crystal	case	method	result
AlF3/Ni2Al3(10-11) (Al-terminated)	-	rev-vdW-DF2	shortest bond from adsorbate Al to surface Al 2.52 Å; shortest adsorbate-to-substrate F–Al bond distance 1.88 Å; max. Al-F bond length (adsorbate) 1.86 Å
Al(CH3CH(CH2)CH3)(dmap) adsorbed on Al-terminated NiAl(100)	dmap: 1-dimethylamino-2-propoxide	rev-vdW-DF2	shortest bond from adsorbate Al to surface Al 2.66 Å; shortest adsorbate-to-substrate O–Al bond distance 1.87 Å; shortest adsorbate-to-substrate N–Al bond distance 2.21 Å; internal Al-C bond length of the adsorbate 2.00 Å; d_max(C-C) within the adsorbate 1.54 Å; internal Al-O bond length of the adsorbate 1.93 Å